Q: What does RPBE on r2SCAN geometries give for one impact of a neutral 5 eV Cl atom on bare TiN(100) (incident along the normal, aimed at a point 0.1 Å from the highest Ti atom, on a line that passes 0.10 Å from Ti 0.2 Å below the top and 0.10 Å from N 2.2 Å below the top, slab at 0 K) (remark: not checked against measurements; one trajectory, not a mean)?
A: The lasting energy change (of the relaxed slab holding the Cl and whatever left it, at rest, over the untouched slab and the free projectile) is -3.57 eV.

Task: estimate the RPBE on r2SCAN geometries result for one impact of a neutral 25 eV Ar atom on initially bare monoclinic HfO2(-111), after adding 10.7 HF per nm² (normal incidence, impact line 1.26 Å from a H atom 0.3 Å below the top and 1.79 Å from a F atom 0.2 Å below the top, slab at 0 K) (remark: not checked against measurements; a longer run might end differently; one trajectory, not a mean).
Answer: lasting energy change (of the relaxed slab and whatever left it, at rest, over the untouched slab and the free projectile) 2.10 eV